{"formula": "reaction Al(CH3CH(CH2)CH3)3* + TiCpCl3* → Al(CH3CH(CH2)CH3)3Cl* + TiCpCl2* on Al-terminated Al3Ti(110)", "xc": "optB88-vdW//rev-vdW-DF2", "remark": "the same calculation in rev-vdW-DF2 missed its lab check; only an estimate, as no saddle converged", "activation barrier from the separately adsorbed reactants [eV]": 0.35}